According to GW (G0W0@HSE06), AuAl3In2Se8 (space group P-4) (on the lattice of AgAl3In2Se8) has a calculated band gap of 1.66 eV. At the r2SCAN level, tetragonal LaOF (space group P4/nmm) shows a calculated band gap of 5.05 eV. At the DD-RSH-CAM level, C₅H₁₀N₁₀O₂ (space group P1̄) shows a calculated band gap of 7.28 eV. According to BLYP, HfTiRhAu₃ (space group P4mm) has a calculated band gap of 0.00 eV. According to evGW0@r2SCAN, CoSnF₆ (space group I4/m) (ferromagnetic (110) sheets with alternating magnetization) (remark: doubtful: the cells may differ in a second way, such as a distortion that only some of them made, so their differences needn't come from the stated change) has a calculated band gap of 5.05 eV. According to MS2, Sn3As4 (space group P-43m) (at 3 GPa) has a calculated band gap of 0.55 eV. At the HSE12s level, NiAg₂Mn₂O₆ (space group R3̄) (remark: not the ground state) shows a calculated band gap of 2.62 eV. According to HSE06, FrNa₂LiCu₂P₂ (space group C2/m) (at p = 1 GPa) has a calculated band gap of 1.22 eV.